Simulation summary

a-InGaZnO$_{4}$ (cooling rate 3 K/ps), O atom (bonded to 2 In and 1 Zn; 3.06 Å from the defect) at interstitial H (charge -1; as H on metal; nearest metals Zn at 1.8 Å, In at 2.0 Å, In at 2.4 Å, Ga at 2.7 Å and Ga at 2.7 Å)
functional: HSE06 on r2SCAN geometries
remark: such values missed their lab check; a learned potential made the glass; usually not the lowest form at this charge
quadrupole coupling C_Q of ¹⁷O: 5.86 MHz